Computed values

| crystal | symmetry | system | theory | result |
|---|---|---|---|---|
| MgIn₂GeN₄ | Pmn2₁, no. 31 | - | r2SCAN+rVV10 | formation energy per atom -0.46 eV atom⁻¹ |
| Ca2PtAg | P21/m | - | r2SCAN, from the Fermi surface | average plasma frequency 3.93 eV |
| Y-Ni-Zn compound Y₃Ni₄Zn₂ | Amm2, no. 38 | - | r2SCAN+rVV10 | mean atomic volume 16.9 Å³/atom |
| As4Se3 | Pnma | - | HSE06+D3 | calculated band-gap energy 1.74 eV |
| YTiP (yttrium titanium phosphide) | I4/mmm, no. 139 | - | r2SCAN meta-GGA | formation energy per atom -1.20 eV atom⁻¹ |
| Lu₄Hf₃O₁₂ (lutetium hafnium oxide) | P1̄, no. 2 | (112) surface | r2SCAN meta-GGA | IP 6.30 eV |
| Pr₃SbTe₂ | Immm, no. 71 | - | r2SCAN+rVV10 | D_calc 6.76 g cm⁻³; decomposition energy ΔE_d (compound minus competing phases) -3 meV/atom; Fermi-level density of states 0.48 per eV per atom |
| CsRuSe₂ (cesium ruthenium selenide) | C2/c, no. 15 | spin polarisation off | r2SCAN meta-GGA | calculated band-gap energy 0.00 eV |
| Sc-Nb-Ru compound ScNbRu₂ | Fm3̄m, no. 225 | - | r2SCAN meta-GGA | mean atomic volume 15.9 Å³/atom |
| Sc4CO | Imma | (110) surface | r2SCAN meta-GGA | work function Φ 2.92 eV |
| ordered Mg₀.₅Cd₀.₅Ag₃ | Pmm2, no. 25 | (001) surface | r2SCAN meta-GGA | surface energy γ 0.94 J/m^2 |
| SrPdIn2 | Cmcm | (112) surface | r2SCAN+rVV10 | work function Φ 3.61 eV |